DFT results

Within HSE06, W on Nb's site in LaNbO4 (I41/a) is found to have a transition level ε(0/-) measured from the VBM of 5.08 eV and a transition level ε(0/-) measured down from the CBM of 0.69 eV.
Within HSE06, the Se vacancy (V_Se) in Te2Se (P63mc) (remark: further charges may be stable) is found to have a transition level ε(2+/0) measured from the VBM of 0.66 eV and a transition level ε(2+/0) measured down from the CBM of 0.14 eV.
Within r2SCAN with HSE06 band edges, substitutional Nb on the Hf site (Nb_Hf) in ZrHfCa2O6 (P21/c) (remark: further charges may be stable) is found to have a transition level ε(+/0) measured from the VBM of 4.57 eV, a transition level ε(+/0) measured down from the CBM of 1.28 eV, a transition level ε(0/-) measured from the VBM of 4.92 eV, a transition level ε(0/-) measured down from the CBM of 0.94 eV, a transition level ε(-/2-) measured from the VBM of 5.45 eV and a transition level ε(-/2-) measured down from the CBM of 0.40 eV.
Within DD-RSH-CAM, Ti on Al's site in AgAlSiSe4 (I-4) is found to have a transition level ε(+/0) measured from the VBM of 0.61 eV and a transition level ε(0/-) measured down from the CBM of 1.36 eV.
Substitutional Re on the W site (Re_W) in WZn2O4 (C2/c) was studied in r2SCAN with HSE06 band edges, where its transition level ε(+/0) measured from the VBM equals 0.50 eV, its transition level ε(0/-) measured from the VBM equals 0.90 eV, its transition level ε(0/-) measured down from the CBM equals 0.97 eV and its transition level ε(-/2-) measured down from the CBM equals 0.37 eV.
La on Ba's site in BaAg2MgV2O8 (P-3) was studied in r2SCAN with HSE06 band edges (remark: further charges may be stable), where its transition level ε(+/0) measured from the VBM equals 3.59 eV and its transition level ε(+/0) measured down from the CBM equals 0.83 eV.
An Al self-interstitial (Al_i) in rock-salt aluminum nitride was studied in r2SCAN with HSE06 band edges (remark: further charges may be stable), where its transition level ε(-/2-) measured from the VBM equals 5.94 eV and its transition level ε(-/2-) measured down from the CBM equals 0.11 eV.
Substitutional Ni on the Si site (Ni_Si) in Si3N4 glass (mean across sites) was studied in HSE06 (remark: this method failed its lab check in oxides; a learned potential made the glass), where its transition level ε(-/2-) measured from the VBM equals 1.65 eV, its transition level ε(-/2-) measured down from the CBM equals 2.56 eV, its transition level ε(2-/3-) measured from the VBM equals 3.78 eV and its transition level ε(2-/3-) measured down from the CBM equals 0.43 eV.
Si on Sn's site in rutile SnO2 (P42/mnm) was studied in r2SCAN with HSE06 band edges, where its transition level ε(+/0) measured from the VBM equals 0.72 eV and its transition level ε(+/0) measured down from the CBM equals 2.12 eV.
The As vacancy (V_As) in Sn2ZnMgAs4 (I-4) was studied in HSE06, where its transition level ε(+/0) measured from the VBM equals 0.35 eV, its transition level ε(+/0) measured down from the CBM equals 0.62 eV, its transition level ε(0/-) measured from the VBM equals 0.58 eV and its transition level ε(0/-) measured down from the CBM equals 0.40 eV.
H in an interstitial position (H_i) in GaNa3K6Sb4 (P63/mmc) was studied in HSE06, where its transition level ε(+/-) measured from the VBM equals 0.86 eV and its transition level ε(+/-) measured down from the CBM equals 0.52 eV.
The N vacancy (V_N) in BiCa2SrN (P4/mmm) was studied in DD-RSH-CAM (remark: further charges may be stable), where its transition level ε(2+/+) measured from the VBM equals 0.45 eV, its transition level ε(2+/+) measured down from the CBM equals 0.38 eV, its transition level ε(+/0) measured from the VBM equals 0.83 eV and its transition level ε(+/0) measured down from the CBM equals 0.00 eV.
Within r2SCAN with HSE06 band edges, the In vacancy (V_In) in double perovskite barium indium tantalate is found to have a transition level ε(3+/2+) measured from the VBM of 0.56 eV, a transition level ε(3+/2+) measured down from the CBM of 5.32 eV, a transition level ε(+/0) measured from the VBM of 1.14 eV and a transition level ε(+/0) measured down from the CBM of 4.74 eV.
Within DD-RSH-CAM, As vacancy in B6As (R-3m) is found to have a transition level ε(+/0) measured from the VBM of 1.67 eV, a transition level ε(+/0) measured down from the CBM of 1.87 eV, a transition level ε(0/-) measured from the VBM of 2.72 eV, a transition level ε(0/-) measured down from the CBM of 0.82 eV, a transition level ε(-/2-) measured from the VBM of 3.15 eV and a transition level ε(-/2-) measured down from the CBM of 0.39 eV.
Substitutional N on the Se site (N_Se) in GaZnCuSe3 (Cm) (on the 2a site, fractional coordinates 0.16, 0, 0.42) was studied in DD-RSH-CAM, where its transition level ε(0/-) measured from the VBM equals 0.44 eV and its transition level ε(0/-) measured down from the CBM equals 1.28 eV.
Within HSE06, antisite Cu on the In sublattice (Cu_In) in CuAu-ordered copper indium sulfide is found to have a transition level ε(-/2-) measured from the VBM of 0.82 eV and a transition level ε(-/2-) measured down from the CBM of 0.41 eV.
The Be vacancy (V_Be) in BeZn3Se4 (P-43m) was studied in HSE06 (remark: further charges may be stable), where its transition level ε(2+/0) measured from the VBM equals 0.42 eV, its transition level ε(2+/0) measured down from the CBM equals 2.56 eV, its transition level ε(0/-) measured from the VBM equals 0.47 eV and its transition level ε(0/-) measured down from the CBM equals 2.52 eV.
Within DD-RSH-CAM, substitutional W on the Ta site (W_Ta) in Ta2Sr4O9 (P63/m) is found to have a transition level ε(+/0) measured from the VBM of 5.17 eV, a transition level ε(+/0) measured down from the CBM of 2.44 eV, a transition level ε(0/-) measured from the VBM of 6.04 eV, a transition level ε(0/-) measured down from the CBM of 1.58 eV, a transition level ε(-/2-) measured from the VBM of 6.57 eV and a transition level ε(-/2-) measured down from the CBM of 1.05 eV.
Within r2SCAN with HSE06 band edges, substitutional Ba on the K site (Ba_K) in K3P6N11 (P4132) (Wyckoff site 8c, atomic coordinates 0.75, 0.75, 0.75) is found to have a transition level ε(+/-) measured from the VBM of 3.90 eV, a transition level ε(+/-) measured down from the CBM of 1.50 eV, a transition level ε(-/3-) measured from the VBM of 5.18 eV and a transition level ε(-/3-) measured down from the CBM of 0.21 eV.
Substitutional Nb on the Ti site (Nb_Ti) in ilmenite-type zinc metatitanate (R-3) was studied in r2SCAN with HSE06 band edges, where its transition level ε(+/0) measured from the VBM equals 4.13 eV, its transition level ε(+/0) measured down from the CBM equals 0.64 eV, its transition level ε(0/-) measured from the VBM equals 4.25 eV and its transition level ε(0/-) measured down from the CBM equals 0.52 eV.
The Sn vacancy (V_Sn) in dicalcium stannide (Ca2Sn) (Pnma) was studied in HSE06 (remark: further charges may be stable), where its transition level ε(2+/+) measured from the VBM equals 0.12 eV, its transition level ε(2+/+) measured down from the CBM equals 0.28 eV, its transition level ε(+/0) measured from the VBM equals 0.35 eV and its transition level ε(+/0) measured down from the CBM equals 0.04 eV.
Nb on Li's site in ferroelectric LiNbO3 (R3c) was studied in r2SCAN with HSE06 band edges (remark: further charges may be stable), where its transition level ε(4+/3+) measured from the VBM equals 3.94 eV, its transition level ε(4+/3+) measured down from the CBM equals 1.09 eV, its transition level ε(3+/2+) measured from the VBM equals 3.99 eV and its transition level ε(3+/2+) measured down from the CBM equals 1.04 eV.
Within HSE06, Hf vacancy in pyrochlore La2Hf2O7 (Fd-3m) is found to have a transition level ε(4+/3+) measured from the VBM of 1.12 eV.
Li vacancy in Li2CaGeO4 (I-42m) was studied in DD-RSH-CAM (remark: further charges may be stable), where its transition level ε(+/0) measured from the VBM equals 2.00 eV and its transition level ε(+/0) measured down from the CBM equals 6.19 eV.